First-principles data

Formula  Space group  System  Functional  Substitution energy E_sub [eV]
Zr3GeN  Cmcm  Sc substituting for Zr (14-fold site), 1 in 18  DFT (PBEsol)  0.16
ScInGa₂N₄ (scandium indium gallium nitride)  C2/m, monoclinic  Cd atom occupying a Ga lattice site (CdGa), 1 in 8  DFT (PBEsol)  2.64